{"formula": "Co₃NiAlSi₃(102) surface", "sg": "P2₁, No. 4", "case": "spin polarization neglected", "xc": "r²SCAN", "WF [eV]": 4.84}
{"formula": "Ir3B", "sg": "R-3c", "case": "(10-14) surface", "xc": "r²SCAN", "WF [eV]": 5.31}